Simulation summary

* gas-phase dissociative electron attachment e⁻ + GeH2(OMe)2 → GeH2(OMe)⁻ + OCH3: B2GP-PLYP-D3(BJ)//ωB97X-D3(BJ) (remark: not checked against measurements) thermochemical threshold energy at 0 K 2.19 eV
* e + AlH2I → I + AlH2+ + 2e (dissociative ionization, gas phase): CCSD(T)//ωB97X-D3(BJ) (remark: not checked against measurements) thermochemical threshold energy at 0 K 10.68 eV
* the gas-phase dissociative ionization e⁻ + HNiPr2 → (CH3)2CHNHCH(CH2)CH3 + H⁺ + 2 e⁻, parent molecule: diisopropylamine: CCSD(T)//ωB97X-D3(BJ) thermochemical threshold energy at 0 K 17.92 eV
* the gas-phase ion-pair formation e⁻ + TaOCl3 → TaCl3⁺ + O⁻ + e⁻: PBE0-D3(BJ)//ωB97X-D3(BJ) (remark: not checked against measurements) thermochemical threshold energy at 0 K 14.14 eV